We ran PET-MAD-S 1.6 (machine-learned potential) on La3ScGa2Te9 in P31m (remark: doubtful: it includes the strain energy of another functional's geometry) and found that its E_mix (ref. LaScTe3 and LaGaTe3, both P3m1) is 1.283 meV/atom.